1. ordered Rb1.5K0.5S [P-4m2]: r²SCAN ρ_calc 2.626 g cm⁻³, avg. NN distance rNN 3.321 Å, lattice constant a 5.438 Å, lattice constant c 7.689 Å, average distance from the S site to its 8 nearest neighbors 3.330 Å